Calculated properties

v2-sregTM predicts that the tetragonal La4CaN4 (101) surface [#87] (slab thickness = 8.9 Å) has a work function of 2.54 eV. EV93 gives the tetragonal CeKSe4 (100) surface [#125] (slab thickness = 6.3 Å) an electron affinity of 3.63 eV. LDA+U gives Cu substituting for S in SO3 [P21/c] (1 in 8) a net spin moment of the cell of 3 μB and a largest spin moment on one atom of 1.133 μB. r²SCAN-L predicts that a neutral Ti vacancy (VTi) (site 2 of 3) in tetragonal Ti3NbHfC5 [#107] (50 atoms per supercell, pure elements as reference) (remark: doubtful: it includes the strain energy of another functional's geometry) has a defect formation energy of 8.16 eV. HSE06 predicts that the monoclinic Fe3Si4 (010) surface [#12] (slab thickness = 9.0 Å) has a theoretical band gap of 0.00 eV. GGA-PBEsol gives a neutral Cd vacancy (VCd) (site 2 of 2) in monoclinic ZnCdMg2O4 [#6] (32 atoms per supercell, pure elements as reference) a defect formation energy of 5.02 eV. r²SCAN predicts that an Au atom occupying a Pt lattice site (AuPt) (14-fold site) in rhombohedral Pt3Mg4 [#166] (substitution level 1/12) has a density of states within about 0.4 eV of the Fermi level of 0.306 states/eV per atom. r²SCAN gives triclinic Ga4AsPSb2 [#2] a density of states within about 0.4 eV of the Fermi level of 0.398 states/eV per atom and an energy of mixing from Ga2PSb and Ga2AsSb in the C2/m structure of 4.259 meV/atom. r²SCAN gives a neutral Co vacancy (VCo) (14-fold site) in tetragonal Al5Co3Ru2 [#123] (40 atoms per supercell, pure elements as reference) a defect formation energy of 1.39 eV. r²SCAN+SOC predicts that the tetragonal Au5Y4La (110) surface [#123] (slab thickness = 7.5 Å) has a work function of 3.20 eV. r²SCAN gives the cubic Zn3Mo (111) surface [#221] (slab thickness = 8.8 Å) a work function of 4.52 eV. r²SCAN gives a neutral Pt vacancy (VPt) in tetragonal GaPt2Fe [#139] (32 atoms per supercell, pure elements as reference) a defect formation energy of 1.47 eV. HSEsol predicts that a film with its surfaces parallel to the (101) planes of Al6Ta (approximately 8 Å thick, {771} in cubic notation, with copper replacing the outermost aluminum) has a density of states within about 0.2 eV of the Fermi level of 0.428 states/eV per atom. HSE06+D3(BJ) gives monoclinic SnTiHfS6 [#8] a median energy of the optical transitions of 4.979 eV. MS0 gives the monoclinic RbFrO4 (010) surface [#12] (slab thickness = 6.4 Å) a density of states within about 0.2 eV of the Fermi level of 2.221 states/eV per atom. GGA-PBEsol gives a Fe atom occupying a Te lattice site (FeTe) (site 1 of 5) in rhombohedral Ga7Te10 [#155] (substitution level 1/20) a substitution energy of 2.61 eV. r²SCAN gives a sheet of Y2CI2 an electron affinity of 4.48 eV. LDA predicts that the (010) surface of NiSiSe [Pca21] (11.4 Å film) (remark: doubtful: it includes the strain energy of another functional's geometry) has a surface energy of 0.90 J/m2. r²SCAN predicts that a neutral Pt-on-Pd antisite (5-fold site) in Ca2PtPd3Si4 [P-4m2] (40-atom cell) has a density of states within about 0.4 eV of the Fermi level of 0.431 states/eV per atom. optB88-vdW predicts that neutral Se on the S site (SeS) in tetragonal HgCd2S2Se [#119] (30 atoms per supercell, pure elements as reference) has a defect formation energy of 0.33 eV. PET-OMat-S (machine-learned potential) predicts that neutral Pd on the Ti site (PdTi) (next to 6 Al, 4 Pd and 4 Ti) in rhombohedral Al2Pd2Ti3 [#166] (28 atoms per supercell, pure elements as reference) has a defect formation energy of -1.30 eV. GGA-PBEsol predicts that a neutral Pd-on-Pt antisite in MgPt2Pd8 [P-1] (33-atom cell, from the pure elements) has a defect formation energy of 0.07 eV. HLE17 gives the (001) surface of Hf2TiO6 [P42/mnm] (18.7 Å film) a theoretical smallest direct gap of 2.618 eV. r²SCAN predicts that a Cl atom occupying a F lattice site (ClF) in tetragonal AgCaF4 [#140] (substitution level 1/16) has a substitution energy of 2.30 eV.